At the r2SCAN level, Y₂Rh₂Sn (C2/c, no. 15) shows a reflectance (450 nm) of 49 %, a reflectance (550 nm) of 50 %, a reflectance (633 nm) of 52 % and a reflectance (650 nm) of 53 %. At the r2SCAN+rVV10 level, C₈H₇CoNO₅ (P-1, no. 2) shows a bulk modulus of 32 GPa. At the r2SCAN level, SrCu₂S₂ (I4₁/amd, no. 141) shows an energy above hull of 42 meV/atom, a cohesive energy of 4.18 eV/atom and a density of 4.19 g/cm³. At the r2SCAN+rVV10 level, C₁₀H₂₀CuN₂O₄ (P1, no. 1) shows an electrons per atom (filled shells, N 2p) of 4.0, a band centre from the valence band top (filled shells, N 2p) of -5.96 eV, an electrons per atom (filled shells, H 1s) of 0.6, a band centre from the valence band top (filled shells, H 1s) of -5.37 eV, an electrons per atom (filled shells, Cu 3d) of 9.3 and a band centre from the valence band top (filled shells, Cu 3d) of -2.24 eV.